Simulation summary

Formula	Symmetry	Case	Theory	Result
Ti6Bi2N	-	(0001) slab, about 14 Å thick, orientation given in the ordered crystal's axes, with arsenic in place of the outermost bismuth	PBEsol	nearest-neighbor distance averaged over all atoms 2.235 Å; vertical height h between the lowest and highest atoms 11.92 Å; nearest-neighbour separation between a substitutional atom and the host film 2.833 Å
Cu8GaAl2(100)	P-1	t_film = 3.5 Å	r2SCAN	nearest-neighbor distance averaged over all atoms 2.425 Å; z_max − z_min of the slab's atomic positions 2.684 Å; minimum atomic pair distance r_min 2.387 Å
YTi2Co2	I4/mmm	(100) surface, 4.1 Å film	r2SCAN	nearest-neighbor distance averaged over all atoms 2.264 Å; z_max − z_min of the slab's atomic positions 3.025 Å; minimum atomic pair distance r_min 2.112 Å
AgZnTe2	-	(110) slab, ca. 9 Å thick, outermost tellurium exchanged for sulfur	PBEsol	nearest-neighbor distance averaged over all atoms 2.455 Å; vertical height h between the lowest and highest atoms 7.029 Å; nearest-neighbour separation between a substitutional atom and the host film 2.240 Å
TaIr(110)	P4/mmm	t_film = 6.0 Å	r2SCAN	nearest-neighbor distance averaged over all atoms 2.755 Å; z_max − z_min of the slab's atomic positions 4.009 Å; minimum atomic pair distance r_min 2.731 Å
Ba2N2At(010)	C2/c	t_film = 4.4 Å	r2SCAN	nearest-neighbor distance averaged over all atoms 2.280 Å; z_max − z_min of the slab's atomic positions 2.947 Å; minimum atomic pair distance r_min 1.300 Å
V8Ru(101)	I4/mmm	t_film = 11.2 Å	r2SCAN	nearest-neighbor distance averaged over all atoms 2.476 Å; z_max − z_min of the slab's atomic positions 9.959 Å; minimum atomic pair distance r_min 2.384 Å
Rb2RuI6(111)	Fm-3m	t_film = 6.4 Å	r2SCAN	nearest-neighbor distance averaged over all atoms 2.950 Å; z_max − z_min of the slab's atomic positions 3.159 Å; minimum atomic pair distance r_min 2.718 Å
ordered Hg0.5Zn0.5O(11-20)	R-3m	t_film = 4.8 Å	r2SCAN	nearest-neighbor distance averaged over all atoms 1.942 Å; z_max − z_min of the slab's atomic positions 3.403 Å; minimum atomic pair distance r_min 1.906 Å
CoTeS	P3m1	free-standing 2D crystal, number of layers: 4	r2SCAN+rVV10	nearest-neighbor distance averaged over all atoms 2.340 Å; vertical height h between the lowest and highest atoms 19.06 Å; mean interlayer distance 5.481 Å
CaScCu2Ga2(11-20)	P-3m1	t_film = 4.3 Å	r2SCAN	nearest-neighbor distance averaged over all atoms 2.578 Å; z_max − z_min of the slab's atomic positions 2.255 Å; minimum atomic pair distance r_min 2.441 Å
ordered Sn0.4Ge0.6S0.4Se0.6(010)	Cm	t_film = 7.9 Å	PBEsol	nearest-neighbor distance averaged over all atoms 2.554 Å; z_max − z_min of the slab's atomic positions 6.304 Å; minimum atomic pair distance r_min 2.427 Å
NbPdSi(110)	Pnma	t_film = 6.5 Å	r2SCAN	nearest-neighbor distance averaged over all atoms 2.439 Å; z_max − z_min of the slab's atomic positions 5.642 Å; minimum atomic pair distance r_min 2.317 Å
YAsO(100)	Imm2	t_film = 5.9 Å	r2SCAN	nearest-neighbor distance averaged over all atoms 2.298 Å; z_max − z_min of the slab's atomic positions 4.346 Å; minimum atomic pair distance r_min 2.176 Å
CsGeTaS5(010)	P-1	t_film = 13.2 Å	HSE06	nearest-neighbor distance averaged over all atoms 2.386 Å; z_max − z_min of the slab's atomic positions 15.46 Å; minimum atomic pair distance r_min 2.107 Å
plutonium(III) oxysulfide(10-11)	P-3m1	t_film = 8.8 Å	PBEsol	nearest-neighbor distance averaged over all atoms 2.312 Å; z_max − z_min of the slab's atomic positions 7.752 Å; minimum atomic pair distance r_min 2.125 Å
VS	Pnma	(010) surface, 7.9 Å film	r2SCAN	nearest-neighbor distance averaged over all atoms 2.256 Å; z_max − z_min of the slab's atomic positions 6.781 Å; minimum atomic pair distance r_min 2.188 Å
Co4PtNi(11-20)	P6/mmm	t_film = 6.0 Å	r2SCAN	nearest-neighbor distance averaged over all atoms 2.370 Å; z_max − z_min of the slab's atomic positions 4.029 Å; minimum atomic pair distance r_min 2.308 Å
SrLa2SnO6	P21/c	(001) surface, 9.0 Å film	HSE06	nearest-neighbor distance averaged over all atoms 2.158 Å; z_max − z_min of the slab's atomic positions 7.686 Å; minimum atomic pair distance r_min 1.980 Å
Ti5MoCu2(100)	I4/mmm	t_film = 4.4 Å	r2SCAN	nearest-neighbor distance averaged over all atoms 2.517 Å; z_max − z_min of the slab's atomic positions 2.345 Å; minimum atomic pair distance r_min 2.470 Å
Y2AgSe(110)	Cmcm	t_film = 11.7 Å	r2SCAN	nearest-neighbor distance averaged over all atoms 2.843 Å; z_max − z_min of the slab's atomic positions 10.90 Å; minimum atomic pair distance r_min 2.791 Å
BiGaO3(11-20)	R-3	t_film = 10.3 Å	r2SCAN	nearest-neighbor distance averaged over all atoms 1.976 Å; z_max − z_min of the slab's atomic positions 9.509 Å; minimum atomic pair distance r_min 1.828 Å
YAlSi2(10-11)	P-3m1	t_film = 16.9 Å	r2SCAN	nearest-neighbor distance averaged over all atoms 2.560 Å; z_max − z_min of the slab's atomic positions 16.26 Å; minimum atomic pair distance r_min 2.357 Å
Mn3Cu4Ge2	P-62m	(10-10) surface, 12.0 Å film	r2SCAN	nearest-neighbor distance averaged over all atoms 2.497 Å; z_max − z_min of the slab's atomic positions 10.38 Å; minimum atomic pair distance r_min 2.459 Å
Mn2ZnC(11-20)	R3m	t_film = 7.0 Å	PBEsol	nearest-neighbor distance averaged over all atoms 2.043 Å; z_max − z_min of the slab's atomic positions 5.669 Å; minimum atomic pair distance r_min 1.849 Å
PtSi2	Pnnm	(010) surface, 12.0 Å film	r2SCAN	nearest-neighbor distance averaged over all atoms 2.359 Å; z_max − z_min of the slab's atomic positions 10.28 Å; minimum atomic pair distance r_min 2.320 Å
Co4ZnAl5	P4/mmm	(110) surface, 6.0 Å film	r2SCAN	nearest-neighbor distance averaged over all atoms 2.434 Å; z_max − z_min of the slab's atomic positions 4.406 Å; minimum atomic pair distance r_min 2.359 Å
Cr4Fe(001)	C2/m	t_film = 9.5 Å	PBEsol	nearest-neighbor distance averaged over all atoms 2.275 Å; z_max − z_min of the slab's atomic positions 8.589 Å; minimum atomic pair distance r_min 2.125 Å
ordered YP0.8Sb0.2(11-20)	R-3m	t_film = 6.0 Å	r2SCAN	nearest-neighbor distance averaged over all atoms 2.818 Å; z_max − z_min of the slab's atomic positions 4.839 Å; minimum atomic pair distance r_min 2.747 Å
NaCl-type yttrium monoantimonide(001)	-	t_film = 18.4 Å	r2SCAN	nearest-neighbor distance averaged over all atoms 3.073 Å; z_max − z_min of the slab's atomic positions 15.73 Å; minimum atomic pair distance r_min 3.009 Å
GeTe2	I-42d	(110) surface, 8.3 Å film	PBEsol	nearest-neighbor distance averaged over all atoms 2.695 Å; z_max − z_min of the slab's atomic positions 6.346 Å; minimum atomic pair distance r_min 2.671 Å
Ga2GeS	I-42d	(110) surface, 7.9 Å film	r2SCAN	nearest-neighbor distance averaged over all atoms 2.393 Å; z_max − z_min of the slab's atomic positions 6.910 Å; minimum atomic pair distance r_min 2.360 Å